According to HISS, a Si dangling bond (backed by three Si) near the interface of HfSiO4 on Si(001) (0.5 Å into the Si from interface 2, the lower (001) face of Si against HfSiO4, total charge 0, reaction: Si• + HCl → Si-Cl + H) (remark: one path at one site in one model; the released atom ends up bonded, not free; not checked against measurements) has a reaction energy of -1.48 eV.